DFT results

Task: estimate the optB88-vdW//rev-vdW-DF2 result for H transfer from EtCp* to the Mo(110) surface to form cyclo[C(CH2CH2)CHCHCHCH]* and H* (remark: the same calculation in rev-vdW-DF2 missed its lab check).
Answer: transition-state energy relative to the adsorbed reactant 0.73 eV

Task: estimate the HSE06 on r²SCAN geometries result for a Zn atom (bonded to 4 O; 2.36 Å from the defect) at interstitial H (charge -1; as a hydroxyl; nearest metals Zn at 2.4 Å, Zn at 2.4 Å, Ga at 2.5 Å, In at 2.9 Å and Ga at 2.9 Å) in a-InGaZnO4 at a low density of 5.53 g/cm³ (remark: such values missed their lab check; a learned potential made the glass; metals trap two of the electrons, and in HSE06 such forms are almost never as stable as charge +1; includes a lasting rearrangement of the glass).
Answer: ⁶⁷Zn quadrupole coupling constant (C_Q) 30.2 MHz

Q: What does transition-state theory on HSE06-D3(BJ)//r²SCAN+rVV10 give for the reaction C5HF6O2* + H2 → Hhfac + H* at a full inhibitor layer of hexafluoroacetylacetone (enol) (bound by Hhfac + OH* → C5HO2F6* + H2O; 0.7 per nm²) on methylated a-SiO2 representing SiOCH, with surface densities of 2.8 nm⁻² for Si-CH3 and 1.4 nm⁻² for OH (1.45 nm² slab cell, gas phase at 10 Pa) (remark: r2SCAN+rVV10 missed its lab check on layers' densities and losses; one patch of a glass that a learned potential made; the slab may have a lower form)?
A: The Arrhenius activation energy referenced to the adsorbed state at 250 °C is 1.73 eV, the log10(k/s⁻¹) from the adsorbed state at 250 °C is -7.9, the log k_b (base 10, backward reaction, s⁻¹) at 250 °C is -0.7 and the log10 γ (γ = reaction probability per collision) at 250 °C is -20.3.

Task: estimate the B3LYP-D4/C-PCM with no outer waters result for [Co(NH3)4(H2O)2]2+ (solvent: water) (octahedral, spin multiplicity 4).
Answer: bond distance d(O–H) for the H with the most positive atomic charge 0.970 Å, ZPE 524.0 kJ/mol and number of atoms directly bonded to the cobalt atom 6

Task: estimate the RPBE//r²SCAN+rVV10 result for the reaction OH(surface) + 1/2 Cl2(g) → Cl(surface) + 1/2 O2(g) + 1/2 H2(g) on hydroxylated wurtzite ZnO(0001), with 5.6 bridging OH per nm², after replacing 5.5 OH per nm² by Cl (1.08 nm² cell) (remark: not checked against measurements; the polar slab has an unscreened field).
Answer: mean energy of reaction for building up this coverage from zero 0.58 eV

Q: What does HSE06 on r²SCAN geometries give for an H atom (of a hydroxyl; nearest O at 0.991 and 1.64 Å; its O has Zn at 1.92 Å (which has 4 O), In at 2.06 Å (5 O)) at interstitial H (charge -1; as a hydroxyl; nearest metals Zn at 2.4 Å, Ga at 2.5 Å, In at 2.5 Å, In at 3.0 Å and Ga at 3.2 Å) in amorphous In-Ga-Zn oxide (In:Ga:Zn = 2:2:1) (remark: such values missed their lab check, which had only other elements; a learned potential made the glass; it may ionize in a larger cell; metals trap two of the electrons, and in HSE06 such forms are almost never as stable as charge +1)?
A: The ²H quadrupole coupling constant C_Q is 0.209 MHz and the η (EFG) is 0.09.

Q: What does scalar-relativistic LDA give for a free pair of neutral lithium atoms (lowest-energy state found, zero impact parameter, as a function of c.m. collision energy) (remark: not checked against measurements)?
A: The minimum approach distance at an energy of 1 eV is 1.600 Å, the minimum approach distance at an energy of 3 eV is 1.281 Å, the minimum approach distance at an energy of 10 eV is 0.843 Å, the minimum approach distance at an energy of 30 eV is 0.589 Å, the minimum approach distance at an energy of 100 eV is 0.3636 Å and the minimum approach distance at an energy of 300 eV is 0.1957 Å.

Q: What does r²SCAN-D4//PBE0-D3(BJ) give for the gas-phase reaction Zr(MeCp)Me3 → Zr(MeCp)Me2 + Me (remark: not checked against measurements)?
A: The bond dissociation energy at 298 K (as an enthalpy) is 282.5 kJ/mol.

Task: estimate the r²SCAN with spin–orbit coupling + Boltzmann transport with a constant mean free path result for B2 CaCd (Pm-3m) (structure optimized with r2SCAN) (remark: the same calculation in r2SCAN missed its lab check).
Answer: Hall carrier density at 295 K from the absolute value of the average Hall coefficient 14.2 ×10²² cm⁻³ and Hall mobility per nm of mean free path at 295 K 0.407 cm²/(V s)

Task: estimate the ωB97M-V/SMD//B3LYP-D4 result for the aqueous cleavage of the Si-Si bond of SiF3-Si(SiH3)3 (a cluster model of silicon) by OH⁻ (3 further explicit waters, etchant at 1 mol/L, associative path) (remark: this method missed its lab check).
Answer: electronic energy of the reactant complex relative to the isolated reactants -26.5 kJ/mol, electronic energy of INT1 (adduct) relative to the isolated reactants -154.2 kJ/mol, electronic energy of the second transition state (Si–Si bond breaking) with respect to the isolated reactants -111.1 kJ/mol, electronic energy of the second intermediate (bond cleaved, new group on the central atom) relative to the separated reactants -121.3 kJ/mol, electronic energy of the hydrogen-transfer transition state (TS3) referenced to the infinitely separated reactants -113.7 kJ/mol and electronic energy of the third intermediate relative to the separated reactants (with the bond broken and a new group on the center) -108.5 kJ/mol

Task: estimate the ωB97M-V//ωB97X-D3(BJ) result for the gas-phase electron-impact dissociative ionization e + AuCl(CO) → Au(CO)⁺ + Cl + 2e (remark: not checked against measurements).
Answer: 0 K thermochemical limit for the reaction 12.00 eV

Task: estimate the r²SCAN+rVV10 result for zinc blende AlN with Mg on 12.5% of the cation sites and Sn on 12.5% of the cation sites (stress-free, one quasi-random Al36Mg6Sn6N48 cell).
Answer: average Bader charge of Al 2.49 e, average Bader charge of Sn 1.98 e, average Bader charge of Mg 1.69 e and average Bader charge of N -2.33 e

Task: estimate the r²SCAN+rVV10 result for wurtzite Al0.83Sc0.17N with 4.17% Y on the cation sublattice (zero pressure, one Al38Sc8Y2N48 SQS, single-domain state) (remark: this method missed its lab check).
Answer: 33 component of the piezoelectric strain tensor d 11.2 pm/V, 31 component of the piezoelectric strain tensor d -4.4 pm/V, 15 component of the piezoelectric strain tensor d -3.2 pm/V and effective piezoelectric coefficient d33,f of a clamped film along c 7.16 pm/V

Task: estimate the r²SCAN-D4/SMD//B3LYP-D4 with no outer waters result for the aqueous conversion of [Cu(C4H13N3)(H2O)2]²⁺ (square pyramidal, doublet, ligand bound by 3 amine N) to [Cu(C4H13N3)(H2O)3]²⁺ (octahedral, doublet, ligand bound by 3 amine N) (balanced by liquid water; ligand, in any protonation state: diethylenetriamine) (remark: not checked against measurements).
Answer: standard Gibbs energy difference (products − reactants) at 25 °C 5.8 kJ/mol

Q: What does r²SCAN give for an O atom (bonded to 3 In and 1 Ga; 3.67 Å from the defect) at interstitial H (charge +1; as a hydroxyl; nearest metals In at 2.7 Å, Ga at 2.9 Å, In at 2.9 Å, Ga at 3.2 Å and Ga at 3.3 Å) in amorphous In-Ga-Zn-O (In:Ga:Zn = 1:2:1) (remark: not checked against measurements; a learned potential made the glass; includes a lasting rearrangement of the glass; without the cell's charged background, about 0.2 eV higher per unit of positive charge; with the core hole its sign may differ)?
A: The O 1s XPS binding energy shift (initial-state approximation) referenced to the mean of all O sites in the defect-free film is 0.15 eV and the O 1s binding energy shift in the initial-state approximation, relative to the same atom without the defect is 0.00 eV.

Task: estimate the r²SCAN result for the hcp Ru(0001) / CsCl-type RuAl(110) junction (listed from the bottom up, matched at 10:5 surface cells, strained by up to 2.5%, close-packed rows parallel) (remark: an idealized interface).
Answer: Bader charge transfer per unit area, bottom Ru (positive when this Ru donates electrons) -3.1 e/nm² and net Bader charge per area σ_Bader of the upper RuAl 3.1 e/nm²